DFT results

Formula	System	Functional	Remark	Result
a 4-atom Au cluster on hydroxylated α-Al2O3(0001), with 15.3 bridging OH per nm²	lowest form found, unreacted with the surface	DFT-PBEsol	the same calculation in r2SCAN+rVV10 missed its lab check; may include a change of the surface itself	dissociation energy for loss of one atom as an isolated adatom 2.51 eV
amorphous In-Ga-Zn oxide (In:Ga:Zn = 1:3:6)	Zn atom (bonded to 4 O; 3.76 Å from the defect) (the lower in shift of 2 such) at an O vacancy (charge 0; the missing O was bonded to 1 In, 1 Ga and 2 Zn; nearest metals Ga at 1.7 Å, Zn at 1.7 Å, Zn at 1.9 Å, In at 2.8 Å and Ga at 3.5 Å)	DFT-r2SCAN	not checked against measurements; a learned potential made the glass; with the core hole its sign may differ	initial-state contribution to the Zn 1s binding energy shift from the average over Zn atoms in the defect-free film -0.15 eV; initial-state Zn 1s core-level binding energy shift relative to the same atom in the defect-free structure -0.07 eV
gaseous Hf(NMe2)2(NEtMe)⁺	singlet, cation of: bis(dimethylamido)(ethylmethylamido)hafnium	ωB97X-D3(BJ)	-	vibrational zero-point energy 7.523 eV
cassiterite (tin dioxide)	Ti substituting for Sn, charge-state-specific ground-state geometry	DFT-HSE06	the supercell may bias an open shell's anisotropy; not checked against measurements	linear strain dependence of the formation energy under in-plane biaxial tension on (001), defect charge +1, Fermi level pinned at the valence band edge 42 meV/%; dE^f/dε under [100] uniaxial tension, charge state +1, EF = EV 9 meV/%